[HISS] monoclinic ordered Mo0.5W0.5S3 [C2/m]: transverse speed of sound in a polycrystal = 3.386 km/s, elastic Debye temperature = 420.1 K